Simulation summary

formula, functional, remark, defect formation energy at the boundary minus that of the same defect in bulk CuAl₂ [eV]
diffusion of the pair of substitutional Si and a vacancy on Cu sites along the (112)[1-10] symmetric tilt grain boundary in θ-CuAl2, r2SCAN meta-GGA, not checked against measurements, -0.44